First-principles data

## AcCN₂F in P2₁/m, monoclinic, Ge-on-C substitution (Ge_C), substitution level 1/6
SCAN+rVV10 results
remark: doubtful: it includes the strain energy of another functional's geometry
substitution energy: 3.36 eV

## L12 VIr₃, W-on-vanadium substitution (W_V), substitution level 1/8
DFT-HSE06 results
substitution energy: 0.80 eV

## Sr2RuRhO6 in R-3, Na substituting for Sr, 1 in 6
DFT-HSE06 results
remark: doubtful
substitution energy: 4.34 eV

## Ag2CO3 in P21/m, Te substituting for Ag, 1 in 12
DFT-PBEsol results
substitution energy: 0.04 eV

## Pt₃Ni₅ in Cmmm, orthorhombic, Pd-on-Pt substitution (Pd_Pt) (next to 8 Ni and 4 Pt), substitution level 1/12
N12 results
remark: doubtful: it includes the strain energy of another functional's geometry
substitution energy: 0.24 eV

## BiTaO4 in P-1, Rh substituting for Ta (site 1 of 2), 1 in 4
DFT-PBEsol results
substitution energy: 8.65 eV

## beta1-Cu3Al in Fm-3m, Sc substituting for Al, 1 in 8
DFT-r2SCAN results
substitution energy: 0.52 eV

## VMnRuCo in F4̄3m, cubic, Cu-on-Mn substitution (Cu_Mn), substitution level 1/8
PET-OMat-S (machine-learned potential) results
substitution energy: 0.30 eV